Simulation summary

At the r2SCAN level, tetragonal nickel zinc germanide (Ni2ZnGe3) (P-4m2) shows a mass per unit volume of 7.46 g/cc, an energy relative to competing phases of 32 meV atom⁻¹, an energy of cohesion of 3.90 eV/atom and a DOS(E_F) of 0.29 per eV per atom.
According to r2SCAN+rVV10, monoclinic BN2S2OF7 (P2_1/m) has a mass per unit volume of 2.52 g/cc, an energy relative to competing phases of 255 meV atom⁻¹ and an energy of cohesion of 3.94 eV/atom.